{"compound": "TiV5Sb2", "space_group": "P-4m2", "system": "substitutional Bi on the Sb site, substitution level 1/8", "method": "optB88-vdW", "density of states within about 0.4 eV of the Fermi energy [states/eV per atom]": 1.158}
{"compound": "MgY2CoO6", "space_group": "R-3", "method": "r2SCAN-L", "largest atomic spin magnetic moment [Bohr magnetons]": 0.781}
{"compound": "BiAlTe3(0 1 0)", "space_group": "P2_1/m", "system": "film thickness 4.1 Å", "method": "DFT (r2SCAN)", "E_vac − E_VBM [eV]": 5.65}
{"compound": "Y3N2", "space_group": "R-3m", "method": "DFT (r2SCAN)", "density of states within about 0.2 eV of the Fermi energy [states/eV per atom]": 0.582}